r2SCAN run on Pt7MgSi2 (space group I4/mmm) finished: C11 = 304 GPa, C12 = 193 GPa, C13 = 161 GPa, C33 = 300 GPa, C44 = 64.0 GPa, C66 = 128 GPa
r2SCAN run on HfIn (space group P4/mmm) finished: C11 = 193 GPa, C12 = 57.5 GPa, C13 = 75.2 GPa, C33 = 160 GPa, C44 = 83.1 GPa, C66 = 37.5 GPa
r2SCAN run on Sn2Ag8Mg (space group Immm) finished: CIELAB lightness L* = 91, color coordinate a* = -1, CIE 1976 b* coordinate = 9, CIELAB chroma = 9
r²SCAN+U+rVV10 run on C2H9CoNO7P2 (space group P-1) finished: C45 = -1.8 GPa, C46 = -2.4 GPa, C56 = -5.6 GPa
r²SCAN+rVV10 shifted to the HSE06 gap run on C14H14O3 (space group P-1) finished: theoretical absorption edge offset above E_g = 0.04 eV, photon energy hν at the 10 per micron onset of direct absorption = 2.97 eV, α at 589 nm (direct transitions only) = 0.00 per μm, theoretical maximum power conversion efficiency of a 0.5 μm thick solar cell from direct absorption = 5.3 %
r²SCAN+rVV10 run on CuNa2CsS2 (space group I4/mmm) finished: ab-plane hole mass = 4.9 mₑ, m_h* (∥ c) = 1.1 mₑ
r2SCAN run on ScRu4Sn6 (space group I-42m) finished: principal EFG component V_zz at the Sc site = 3.98 ×10²¹ V/m², asymmetry parameter η of the Sc EFG tensor = 0.00, absolute value of eQV_zz/h at the scandium nucleus = 21.2 MHz, position of the highest-frequency peak in the scandium NQR spectrum = 4.54 MHz, principal EFG component V_zz at the Ru site = 6.41 ×10²¹ V/m², asymmetry parameter η of the Ru EFG tensor = 0.40
HSE06 run on NiZrC (space group P-62m) finished: theoretical VBM–CBM gap = 0.00 eV
r2SCAN run on Ga3Zn6Ba2 (space group P-62m) finished: ρλ along the worst axis = 40.6 ×10⁻¹⁶ Ω m²
r2SCAN run on Pt3CoLa2Si4 (space group P-4m2) finished: magnetic moment = 0.00 Bohr magnetons per atom
r²SCAN+rVV10 run on URaS3 (space group Pnma) finished: volume = 28.9 A^3/atom
r²SCAN+rVV10 run on Mg2Cd3Se5 (space group I-4m2) finished: bulk modulus = 52 GPa
r²SCAN+rVV10 run on C8H24Cu5N34 (space group P-1) finished: ratio of bulk modulus to shear modulus = 2.31, speed of longitudinal sound waves = 3.50 km s⁻¹, transverse wave speed c_T = 1.84 km s⁻¹, mean acoustic wave velocity = 2.05 km s⁻¹, θ_D = 284 K, minimum phonon thermal conductivity = 0.86 W/m-K
r2SCAN run on Fe3Mn (space group P4/mmm) finished: formation energy = 0.08 eV atom⁻¹
r2SCAN run on OsRu2Ba3O9 (space group R-3m) finished: plasma energy ħω_p = 1.04 eV, rms Fermi velocity ⟨v_F²⟩^(1/2) = 2.02 ×10⁵ m/s, product of resistivity and mean free path = 113 ×10⁻¹⁶ Ω m², lowest free-carrier plasma energy = 0.89 eV, ħω_p (max) = 1.29 eV, ρλ product along the best axis = 104 ×10⁻¹⁶ Ω m²
r²SCAN+rVV10 run on TiCr2Te4 (space group C2/m) finished: principal EFG component V_zz at the Cr site = -0.63 ×10²¹ V/m², asymmetry parameter η of the Cr EFG tensor = 0.34, absolute value of eQV_zz/h at the chromium nucleus = 2.30 MHz, position of the highest-frequency peak in the chromium NQR spectrum = 1.17 MHz, principal EFG component V_zz at the Ti site = -2.47 ×10²¹ V/m², asymmetry parameter η of the Ti EFG tensor = 0.71
r2SCAN run on BiAg2Sc (space group P4/mmm) finished: formation energy = -0.27 eV atom⁻¹
r²SCAN+rVV10 run on InHgKCl6 (space group P-31c) finished: average K Bader charge = 0.87 e, average Hg Bader charge = 0.98 e, average In Bader charge = 1.76 e, average Cl Bader charge = -0.60 e
r2SCAN run on In2Au3Sb2 (space group C2/m) finished: unscreened free-electron (Drude) plasma energy = 5.67 eV, lowest of the three principal unscreened plasma energies = 4.82 eV, lowest-energy plasmon = 12.02 eV, plasmonic quality factor −ε_1/ε_2 at 633 nm = 0.41, total solar absorptance of an opaque surface = 30 %, VLT (10 nm film) = 17 %
HSE06 run on Cu2AgRb2Cl6 (space group C2/m) finished: magnitude of the largest Cu magnetic moment within atomic spheres = 0.28 μ_B
r2SCAN run on Sr2ZnAl2 (space group C2/m) finished: nearest-neighbour Al–Al distance = 2.62 Å, d_NN(Zn–Al) = 2.67 Å, d_NN(Sr–Al) = 3.28 Å, d_NN(Sr–Zn) = 3.29 Å
r2SCAN run on Sr2Ge3 (space group Cmcm) finished: average Sr Bader charge = 1.35 e, average Ge Bader charge = -0.90 e
HSE06 run on K4PtP2S8 (space group P-1) finished: theoretical E_g^dir = 3.21 eV, theoretical electronic band gap E_g with SOC included = 3.17 eV, theoretical direct gap E_g,dir with spin-orbit coupling included = 3.17 eV
r²SCAN+U+rVV10 run on Fe2SrRbBr8 (space group P1) finished: volume = 33.6 A^3/atom